First-principles data

## orthorhombic Ag2PdCl4 [Cmce]
r2SCAN results
Ag 4d orbital occupancy per atom: 9.9
barycentre of the filled part of the Ag 4d band referenced to the valence band edge E_v: -2.20 eV
Pd 4d orbital occupancy per atom: 8.8
barycentre of the filled part of the Pd 4d band referenced to the valence band edge E_v: -2.26 eV
Cl 3p orbital occupancy per atom: 5.5
barycentre of the filled part of the Cl 3p band referenced to the valence band edge E_v: -3.50 eV

## tetragonal Sr2Ag3InGe4 [P-4m2]
r2SCAN results
EFG V_zz (Sr): 2.57 ×10²¹ V/m²
asymmetry parameter of the electric field gradient at Sr: 0.47
magnitude of e²qQ/h at the Sr site: 19.0 MHz
max. NQR freq. (Sr): 3.11 MHz
EFG V_zz (In): -5.08 ×10²¹ V/m²
asymmetry parameter of the electric field gradient at In: 0.00